Computed values

- wurtzite cadmium monosulfide, point defect Er_Cd: DD-RSH-CAM + a hydrogenic model with r²SCAN's band mass (remark: this method missed its lab check; 4f levels left out) (+1/0) thermodynamic transition level above the valence band edge 2.78 eV, (+1/0) thermodynamic transition level below the conduction band edge 0.03 eV